formula & symmetry & theory & formation energy [eV per atom] \\
\hline
Sr$_{2}$NF (strontium nitride fluoride) & R$\bar{3}$m & DFT (r2SCAN) & -2.07 \\
ytterbium chromium silicide YbCr$_{2}$Si$_{2}$ & I4/mmm & DFT (r2SCAN) & -0.45 \\
GaVO3 & P63/mmc & r²SCAN+U & -2.29 \\
RhIrPd & Pmmn & DFT (r2SCAN) & 0.03 \\
intermetallic Mg$_{3}$Rh$_{2}$ & I4/mmm & DFT (r2SCAN) & -0.45 \\
intermetallic Sr$_{3}$Ag$_{3}$In$_{8}$ & Immm & DFT (r2SCAN) & -0.42 \\
intermetallic Fe$_{5}$Ni$_{2}$Ir & I4/mmm & DFT (r2SCAN) & -0.07 \\
lanthanum cobalt palladium phosphide La$_{2}$Co$_{2}$PdP$_{4}$ & P$\bar{4}$m2 & DFT (r2SCAN) & -1.05 \\
titanium tin sulfide TiSnS$_{2}$ & P3m1 & r²SCAN+rVV10 & -1.12 \\
potassium beryllium selenide K$_{2}$BeSe$_{2}$ & Ibam & r²SCAN+rVV10 & -1.24 \\
K2Mn3(AsO4)3 & C2/c & r²SCAN+U & -1.87 \\
intermetallic V$_{3}$CrPd$_{12}$ & P4/mmm & DFT (r2SCAN) & -0.25 \\
intermetallic TiMo$_{2}$Sn & Ama2 & DFT (r2SCAN) & -0.18 \\
cesium beryllium phosphide CsBeP & P4/nmm & r²SCAN+rVV10 & -0.46 \\
intermetallic Fe$_{3}$Co$_{2}$Rh$_{2}$ & R$\bar{3}$m & DFT (r2SCAN) & -0.16 \\
Ti$_{2}$FeNiRh$_{2}$Al$_{2}$ & P$\bar{4}$m2 & DFT (r2SCAN) & -0.78 \\
DyRh5Si3 & P63/m, hexagonal & DFT (r2SCAN) & -1.04 \\
C$_{36}$H$_{30}$Ge$_{2}$O$_{2}$ & P$\bar{1}$ & r²SCAN+rVV10 & 0.01 \\
intermetallic HfIn & P2/m & DFT (r2SCAN) & -0.20 \\
V2Pd4Cu3 & C2/m & DFT (r2SCAN) & -0.18 \\
calcium bismuth oxide CaBiO$_{3}$ & Pnma & DFT (r2SCAN) & -1.88 \\
intermetallic ZrTiZn$_{6}$ & P$\bar{6}$m2 & DFT (r2SCAN) & -0.25 \\
intermetallic Sc$_{3}$Ni$_{2}$Cu$_{3}$ & P$\bar{6}$2m & DFT (r2SCAN) & -0.29 \\
Cs$_{2}$NaCo(CN)$_{6}$ (dicesium sodium hexacyanocobaltate) & P2$_{1}$/c & DFT (r2SCAN) & -0.25 \\
intermetallic In$_{8}$Bi$_{3}$ & C2/m & r²SCAN+rVV10 & 0.04 \\
Li$_{4}$AlAsO$_{6}$ & C2 & DFT (r2SCAN) & -2.32 \\
Pd2Pt3Cu & P-3m1 & DFT (r2SCAN) & -0.09 \\
KLiSO$_{4}$ (lithium potassium sulphate) & P31c & DFT (r2SCAN) & -2.05 \\
potassium cerium copper telluride KCeCuTe$_{3}$ & Cmcm & r²SCAN+rVV10 & -1.12 \\
intermetallic Zr$_{4}$FeAu & P4/mcc & DFT (r2SCAN) & -0.21 \\
Hf4Fe2Ga5 & P2/m & DFT (r2SCAN) & -0.35 \\
HoCu2Si2 & I4/mmm, tetragonal & DFT (r2SCAN) & -0.64 \\